MACE-MPA-0 (machine-learned potential) predicts that LuGaO₃ (R3c) has an elastic constant C44 of 64.53 GPa, a Poisson's ratio (Hill average) of 0.308, a longitudinal speed of sound in a polycrystal of 5.352 km/s, a transverse speed of sound in a polycrystal of 2.821 km/s and an elastic Debye temperature of 415.1 K. Experiment gives unstrained AlN (hexagonal, P63mc) a static permittivity of 8.5. PBE predicts that wurtzite AlN (P63mc) (-4.5% biaxial strain in the (11-20) plane) has a static permittivity of 8.5. PBEsol gives MnPtSb (P-43m) an energy of formation of -0.07 eV per atom. PBE predicts that CsRbPtCl6 (F-43m) has a theoretical smallest direct gap of 1.942 eV. PBEsol gives a two-dimensional crystal of BiAs₃Se₃Te₃ a hole mass (harmonic mean over directions) of 0.393 m_e. PBE gives cubic NbC a density of states at the Fermi level of 0.370 states/eV per atom and a mean Fermi velocity of 8.061 10⁵ m/s. PBEsol predicts that LaH₂F (P6/mmm) (under uniaxial strain of +0.8% in the [112̄0] direction) has a lattice constant c of 4.609 Å, a density of 3.863 g/cm³, a mean distance to the nearest neighbour of 2.338 Å, a shortest distance from La to its first shell of neighbours of 2.305 Å, a longest distance from La to its first shell of neighbours of 2.399 Å and a mean transverse strain of -0.124 %. Tersoff (force field) predicts that Ge3Si5 (Pmm2) (+3% biaxial strain in the (001) plane) (remark: without LO-TO splitting) has a top optical phonon of 487 cm⁻¹.